First-principles data

Formula  Symmetry  System  Method  Remark  Result
Sc2SbTe  R3m, #160  neutral Te monovacancy (V_Te), supercell size: 28 atoms  DFT-PBEsol  -  density of states within about 0.4 eV of the Fermi energy 0.646 states/eV per atom
Hf2WTiO8  Pm, #6  Nb at the Hf position (Nb_Hf) (site 1 of 2), 1 of 4 replaced  N12  -  density of states within about 0.4 eV of the Fermi energy 0.481 states/eV per atom; spin polarisation in the vicinity of the Fermi level 15.60 %; M_tot per cell 1.431 μ_B; max. atomic spin moment ms 0.395 μ_B
PtSeTe  C2/m, #12  -  optB88-vdW  -  density of states within about 0.4 eV of the Fermi energy 0.337 states/eV per atom
SrRu2IrGa4  R-3m, #166  Ni at the Ir position (Ni_Ir), 1 of 4 replaced  HSE12s  -  density of states within about 0.4 eV of the Fermi energy 0.406 states/eV per atom
Pd (palladium)  Fm-3m, #225  Hf on a lattice site (Hf_Pd), 1 of 27 replaced  r²SCAN+SOC  -  density of states within about 0.4 eV of the Fermi energy 1.404 states/eV per atom
Y2Sc4Ge3O2  I4/mmm  -  TASK  -  density of states within about 0.4 eV of the Fermi energy 0.451 states/eV per atom
Al3N2As  P63mc  -  r²SCAN+SOC  -  density of states within about 0.4 eV of the Fermi energy 0.082 states/eV per atom
Ba3InO  R-3m  Zn substituting for In, 1 in 7  DFT-HSE06  doubtful: the average over energy may be far from the value at the Fermi level itself, and can even change the other way  density of states within about 0.4 eV of the Fermi energy 0.669 states/eV per atom
PdAu2Cu4Sn5  P3m1, #156  neutral Sn-on-Cu antisite defect (Sn_Cu) (site 1 of 4), supercell size: 36 atoms  DFT-r2SCAN  -  density of states within about 0.4 eV of the Fermi energy 0.384 states/eV per atom
YPt5As  P4/mmm, #123  neutral Pt monovacancy (V_Pt) (10-fold site), supercell size: 28 atoms  DFT-PBEsol  -  density of states within about 0.4 eV of the Fermi energy 0.287 states/eV per atom
MgPt3  Cmmm, #65  -  DFT-r2SCAN  -  density of states within about 0.4 eV of the Fermi energy 0.635 states/eV per atom
Nb2WSi3C6  P3m1  As substituting for C (site 1 of 6), 1 in 24  vdW-DF2  -  density of states within about 0.4 eV of the Fermi energy 0.333 states/eV per atom